formula; case; method; remark; A_iso(⁶⁹Ga) [MHz]; b(⁶⁹Ga) (axial hf term, A∥ = a + 2b) [MHz]
gallium(III) nitride; (Fe_Ga–Be_i) defect complex, charge +2, spin 5/2, about Cs symmetry, nucleus: Ga with 4 N at 1.93 to 1.95 Å, 3.2 Å from the atom with the most spin; HSE06; the isotropic part lacks core polarization; 6.59; 1.22